Task: estimate the PBEsol on HSE06 geometries result for Si on Zr's site next to Y on Zr's site in monoclinic ZrO2 in P21/c (charge 0, spin 1/2, about C1 symmetry, nucleus: Zr with 7 O at 2.03 to 2.28 Å, 4.24 Å from the atom with the most spin) (remark: a lower, rearranged state exists; the isotropic part is numerically unsure by about 3 MHz; the isotropic part lacks core polarization).
Answer: isotropic component of the ⁹¹Zr hyperfine tensor -22.5 MHz